First-principles data

[evGW@r2SCAN] chalcopyrite MgGeAs₂, Ti_Mg defect, 1 out of 8: computed energy gap between occupied and unoccupied states = 0.392 eV